First-principles data

Q: What does PET-MAD-S 1.6 (machine-learned potential) give for Mg3BiH3 (Pm-3m, no. 221) (remark: without LO-TO splitting)?
A: The highest zone-center phonon frequency is 616 cm-1.

Task: estimate the LDA result for LiPbBi (F-43m) (remark: without LO-TO splitting).
Answer: highest zone-center phonon frequency 170 cm-1